Calculated properties

PBE gives Mg2STe (space group P3m1, No. 156) (+1.2% (11-20) biaxial strain) a strain-induced change in total energy of 1.636 meV atom⁻¹ and a mean in-plane stress σ∥ (positive = tensile) of 0.789 GPa.
revPBE gives K5NBr2 (space group P4/mmm) (on the lattice of K5NI2) (remark: doubtful) a density of states N(E) averaged over approximately EF ± 0.2 eV of 0.225 states/eV per atom.
r2SCAN gives NbPb2ScO6 (space group Pmm2, No. 25) ([010] axis strained uniaxially by +0.5%) an a of 4.016 Å, a lattice constant b of 8.128 Å, a unit-cell parameter c of 4.271 Å, a ρ_calc of 7.721 g/cm^3, an average distance from each atom to its closest neighbor of 2.042 Å and a distance from oxygen to the closest atom in its first coordination shell of 1.815 Å.
r2SCAN gives Mg4HfTiO8 (space group P2221) (+2.4% biaxial strain in the (001) plane) an average volume per atom of 11.4 Å^3/atom.